First-principles data

* Ni5GaAs (P4/mmm): HSE06 hybrid DFT (remark: doubtful: it includes the strain energy of another functional's geometry) E_form -0.3 eV atom⁻¹
* TiNb2Si2 (P4/mbm): r2SCAN meta-GGA E_form -0.8 eV atom⁻¹
* Pd2AgCu3 intermetallic (P4/mmm, no. 123): BEEF-vdW E_form -0.1 eV atom⁻¹
* GdMnRuGe2 (gadolinium manganese ruthenium germanide) (I-4m2, no. 119): MACE-MPA-0 (machine-learned potential) (remark: not the ground state) E_form -0.6 eV atom⁻¹
* KMn2H7 (Cmmm): DFT (PBEsol) E_form 0.0 eV atom⁻¹
* Ru2O2BrF3 (C2, no. 5): r²SCAN+rVV10 E_form -1.4 eV atom⁻¹
* Co2HfZr2S8 (cobalt hafnium zirconium sulfide) (C2/m, no. 12): PET-OMat-S (machine-learned potential) E_form -1.1 eV atom⁻¹
* Mo3Ir intermetallic (Pm-3n, no. 223): DFT-LDA (remark: doubtful: it includes the strain energy of another functional's geometry) E_form -0.1 eV atom⁻¹